Calculated properties

Within DD-PBE0 on HSE06 geometries, the Mg–C complex (MgSi–CSi) in 4H-SiC (4H polytype, charge -1, spin 1/2, on the quasi-cubic site of Si and the quasi-cubic site of Si, about C1 symmetry, nucleus: C with 4 Si at 1.88 to 1.90 Å, 2.91 Å from the atom with the most spin) is found to have an isotropic ¹³C hyperfine coupling a of 11.2 MHz, an axial ¹³C hyperfine coupling b (A∥ = a + 2b) of 4.78 MHz and a net spin on the atom (in its Voronoi cell) of 0.043 electrons.
Within r²SCAN on HSE06 geometries, Mg on C's site next to Si on C's site in C in Fd-3m (charge -1, spin 1/2, about Cs symmetry, nucleus: C with 4 C at 1.49 to 1.58 Å, 2.2 Å from the atom with the most spin, mean of 2 alike) (remark: in a test radical the isotropic part was over 25% off the all-electron value) is found to have an isotropic ¹³C hyperfine coupling a of 39.8 MHz and an axial ¹³C hyperfine coupling b (A∥ = a + 2b) of 1.55 MHz.